DFT results

the reaction Al(dmap)I* → AlI* + dmap* on Al-terminated Ni2Al3(10-11), dmap: 1-dimethylamino-2-propoxide | rev-vdW-DF2 (remark: this method puts whole depositions too far uphill) | reaction energy relative to isolated adsorbed species, without coadsorbate interactions 0.01 eV
monoclinic ZrO2 [P21/c], Si on Zr's site next to interstitial O, charge -1, spin 1/2, about C1 symmetry, nucleus: Si with 4 O at 1.63 to 1.65 Å, part of the defect, 1.63 Å from the atom with the most spin | DD-PBE0 on HSE06 geometries (remark: this charge is never the stable one) | ∫(ρ↑ − ρ↓) dV over the atom's Voronoi cell 0.012 electrons
Ga-Zn-O in the amorphous phase (Ga:Zn at. ratio 2:1), Ga atom (bonded to 4 O; 2.92 Å from the defect) at interstitial H (charge -1; as a hydroxyl; nearest metals Ga at 2.2 Å, Ga at 2.2 Å, Zn at 2.4 Å, Ga at 2.9 Å and Ga at 3.1 Å) | LAK on r2SCAN geometries (remark: such values missed their lab check; a learned potential made the glass; metals trap two of the electrons) | NQCC C_Q for Ga-71 -16.1 MHz
outward diffusion of S at the ferromagnetic Ni(100) surface, 1.8 S atoms/nm², from its most stable site 2.15 to 4.3 Å deep to that on the surface | r2SCAN+rVV10 on rescaled rev-vdW-DF2 geometries (remark: not checked against measurements; a host atom moved far off its site; the saddle leads to a state with a displaced host atom) | ZPE-uncorrected overall barrier 0.00 eV